First-principles data

We ran HSE06 on a (110) slab of Ir4Ni5 (space group #139) (11.0 Å film) (remark: doubtful: it includes the strain energy of another functional's geometry) and found that its specific surface energy is 2.68 J/m².

When a (11-20) slab of GdPtP (space group #187) (4.1 Å film) is calculated with HSE06 (remark: doubtful), the work function Φ is 3.73 eV.

We ran PBEsol on Zn substituting for Cd in K2CaCdSb2 (space group P-4m2) (1 in 4) and found that its energy of substitution is 0.42 eV.

We ran rev-vdW-DF2 on In6NP2As3 (space group P1) and found that its computed energy gap between occupied and unoccupied states is 0.000 eV.

We ran PET-OMat-S (machine-learned potential) on a Cd(Ge) center in Ge2N2O (space group #8) (1 in 12) and found that its energy of substitution is 5.30 eV.

We ran HSE06 on a (100) slab of stannite CFTS (13.5 Å film) (remark: not the ground state; doubtful: it includes the strain energy of another functional's geometry) and found that its specific surface energy is 0.93 J/m².

When HfNb5Pd4Al6 (space group Amm2) is calculated with r²SCAN, the electronic DOS in a window of about ±0.4 eV centered on the Fermi energy is 0.534 states/eV per atom and the mixing energy relative to Hf3Pd2Al3 and Nb3Pd2Al3 in the P-62m structure is 5.587 meV atom⁻¹.

When a (101) slab of CaTaGe (space group #129) (14.3 Å film) is calculated with PBEsol, the work function Φ is 2.60 eV.

We ran PBEsol on a (101) film of Hf3Ru2Pd (about 12 Å thick ({310} on the underlying cubic axes), with Co for the outermost Ru) and found that its work function Φ is 3.96 eV.

When a (001) slab of pyrite-type SnN2 (5.1 Å film) is calculated with HSE06, the electron affinity χ is 3.48 eV.

When a sheet of MgCd2Cl6 (space group #12) (3 layers) is calculated with HSEsol, the IP is 8.87 eV.

We ran HSE06 on Y2PdAg (space group #225) and found that its electronic DOS in a window of about ±0.4 eV centered on the Fermi energy is 0.566 states/eV per atom.

When V2TaNb2C5 (space group #12) is calculated with PBEsol, the θD from elastic constants is 752.0 K.

We ran r²SCAN on a V(Ir)[0] center in Zr3Ti2Ir3 (space group #193) (32-atom cell) and found that its average outward displacement of the defect's nearest neighbors is 0.037 Å and its maximum host-atom displacement is 0.167 Å.

When Zr substituting for Lu in LuCo3B2 (space group P6/mmm) (1 in 6) is calculated with OFR2 (remark: doubtful: it includes the strain energy of another functional's geometry), the energy of substitution is -0.30 eV.

We ran optB88-vdW on Rb2TeSeS4 (space group #1) (remark: doubtful) and found that its direction-averaged hole mass mh (harmonic mean) is 1.107 mₑ.

When a V(Hf)[0] center (next to 6 Se) in Hf2Sn2S3Se5 (space group #156) (36-atom cell, from the pure elements) is calculated with rVV10 (remark: doubtful: the cell isn't fully relaxed), the ΔEf is 6.72 eV.

We ran r²SCAN on a (110) film of Sc2NiAl (about 9 Å thick) and found that its electronic DOS in a window of about ±0.2 eV centered on the Fermi energy is 0.770 states/eV per atom.

When a (10-10) slab of NbMoCo4 (space group #164) (12.1 Å film) is calculated with PBEsol, the average nearest-neighbor distance is 2.398 Å, the geometric slab thickness excluding atomic radii is 10.90 Å and the minimum interatomic distance is 2.220 Å.

When a sheet of Ta2Se (space group #129) (3 layers) is calculated with LDA, the electronic DOS in a window of about ±0.2 eV centered on the Fermi energy is 0.670 states/eV per atom.

When a V(Si)[0] center (site 5 of 5) in GeSi3 (space group #115) (48-atom cell, Si-rich) is calculated with PET-OMat-S (machine-learned potential), the ΔEf is 2.48 eV.

We ran PET-OMat-S (machine-learned potential) on a V(Hg)[0] center (next to 2 S and 2 Se) in Hg3SSeTe (space group #44) (30-atom cell, from the pure elements) and found that its ΔEf is 1.61 eV.

When a V(Cr)[0] center in CrCu7 (space group #225) (32-atom cell) is calculated with optPBE-vdW, the electronic DOS in a window of about ±0.4 eV centered on the Fermi energy is 0.394 states/eV per atom, the spin polarization P close to the Fermi level is 0.69 %, the total magnetic moment per cell is 12.34 μB and the highest spin magnetic moment among all atomic sites is 3.412 μB.

We ran PBEsol on Zr3PtPd2Zn3 (space group #189) (remark: without LO-TO splitting) and found that its top zone-centre optical mode is 210 cm-1.

We ran MS0 on a W(Nb) center (next to 8 Mn and 6 Nb) in Nb3Mn2Ru (space group #123) (1 in 12) (remark: doubtful: it includes the strain energy of another functional's geometry) and found that its energy of substitution is 0.68 eV.

When a Pb(Al) center in Ca2Cu4Zn3Al (space group #115) (1 in 4) is calculated with r²SCAN, the length of lattice vector a is 4.164 Å, the lattice parameter c is 10.21 Å, the average distance from the impurity site to the 8 nearest atoms is 2.829 Å and the lattice volume change on a per-atom basis is 1.924 %.

We ran r2SCAN+D3(BJ) on a sheet of Bi2Sb4SeTe8 (space group #12) (2 layers) and found that its average nearest-neighbor distance is 3.007 Å, its vertical distance between the top and bottom atoms is 17.77 Å and its average layer spacing d_avg is 10.37 Å.

When SrCa5Se6 (space group #12) is calculated with r²SCAN (remark: doubtful), the average electron effective mass is 0.40 mₑ.

When cobalt tellurite (space group #62) is calculated with r²SCAN (remark: not the ground state), the arithmetic mean of the Voigt and Reuss shear moduli is 53.23 GPa, the polycrystalline Young's modulus (Hill) is 135.6 GPa, the highest spin magnetic moment among all atomic sites is 2.634 μB, the Poisson's ratio (Voigt–Reuss–Hill average) is 0.273, the longitudinal acoustic velocity (polycrystalline average) is 5.132 km/s and the polycrystalline transverse sound velocity is 2.867 km/s.

We ran r²SCAN on InAl5P2As4 (space group #1) and found that its direction-averaged hole mass mh (harmonic mean) is 0.296 mₑ.

We ran r²SCAN on the (110) surface of AgCd (space group Pm-3m) (7.0 Å film) and found that its specific surface energy is 0.78 J/m².

When a (101) film of BaCo2N2 (about 8 Å thick (on the ordered crystal's own axes), with Cu for the outermost Co) is calculated with PBEsol+DMFT, the maximum long-time d-shell magnetic moment in the paramagnetic phase is 1.168 μB and the instantaneous d-shell moment (maximum over sites) is 1.879 μB.